Formula  Symmetry  Method  Result
C2 Ni1 Sc1  P4/nmm, No. 129  DFT (r2SCAN)  shear modulus 100 GPa; Young's modulus 257 GPa; Poisson ratio 0.28; density 5.22 g/cm³; hydrostatic bulk modulus 197 GPa; universal anisotropy index 0.65
C₃₀H₁₈O₆  P1̄, No. 2  r2SCAN+rVV10  mean Bader basin volume (C) 10.6 Å³; mean Bader basin volume (H) 6.4 Å³; mean Bader basin volume (O) 13.4 Å³
KGaGe  P-6m2  r2SCAN+SOC  valence spin splitting 0.00 meV; conduction spin splitting 8 meV
Hf2Zn  I4/mcm  DFT (r2SCAN)  mean Bader basin volume (Hf) 19.1 Å³; mean Bader basin volume (Zn) 18.9 Å³